{"compound": "Sr₂Lu₂O₅", "space_group": "P4/mmm, no. 123", "method": "DFT (LDA)", "remark": "doubtful", "orientationally averaged effective hole mass (harmonic average) [mₑ]": 1.496}
{"compound": "BiAs7O12", "space_group": "P1", "method": "r2SCAN+D3(BJ)", "remark": "doubtful", "orientationally averaged effective hole mass (harmonic average) [mₑ]": 2.789}
{"compound": "Ti2SnHfS8", "space_group": "P3m1", "method": "r2SCAN+rVV10", "orientationally averaged effective hole mass (harmonic average) [mₑ]": 0.996}
{"compound": "post-perovskite MgGeO3", "space_group": "Cmcm", "system": "+1% biaxial strain in the (001) plane, other dimensions held", "method": "DFT (LDA)", "remark": "doubtful", "orientationally averaged effective hole mass (harmonic average) [mₑ]": 1.663}
{"compound": "hafnium germanate", "space_group": "C2/m, no. 12", "method": "SCAN", "orientationally averaged effective hole mass (harmonic average) [mₑ]": 2.281}
{"compound": "SrCaS₂O₈", "space_group": "R3̄, no. 148", "system": "+1.6% [0001] uniaxial strain", "method": "DFT-r2SCAN", "orientationally averaged effective hole mass (harmonic average) [mₑ]": 2.695, "energy difference ΔE with respect to the unstrained lattice [meV atom⁻¹]": 0.306, "applied uniaxial stress (σ > 0 for tension) [GPa]": 0.741}
{"compound": "RbAlSbH", "space_group": "P6₃mc, no. 186", "method": "DFT-PBEsol", "orientationally averaged effective hole mass (harmonic average) [mₑ]": 0.261, "arithmetic mean of the Voigt and Reuss shear moduli [GPa]": 17.90, "E_VRH [GPa]": 44.24, "C11 [GPa]": 62.66, "C12 [GPa]": 24.15}
{"compound": "Ag₂HgSiS₄", "space_group": "Pmn2₁, no. 31", "method": "SCAN", "orientationally averaged effective hole mass (harmonic average) [mₑ]": 0.897}
{"compound": "Pb₄SSe₂Te", "space_group": "I4̄2m, no. 121", "method": "DFT-PBEsol", "remark": "doubtful", "orientationally averaged effective hole mass (harmonic average) [mₑ]": 0.502}
{"compound": "gallium monosulfide", "space_group": "R3̄m, no. 166", "system": "+1.2% [112̄0] uniaxial strain", "method": "rev-vdW-DF2", "orientationally averaged effective hole mass (harmonic average) [mₑ]": 0.364, "energy difference ΔE with respect to the unstrained lattice [meV atom⁻¹]": 0.829, "applied uniaxial stress (σ > 0 for tension) [GPa]": 1.116}
{"compound": "Lu₂CCl₂", "space_group": "P3̄m1, no. 164", "system": "using the Sc₂CCl₂ cell parameters", "method": "mBEEF", "orientationally averaged effective hole mass (harmonic average) [mₑ]": 1.014}
{"compound": "CdLi₂SiTe₄", "space_group": "I4̄2m, no. 121", "method": "AM05", "remark": "doubtful", "orientationally averaged effective hole mass (harmonic average) [mₑ]": 0.972}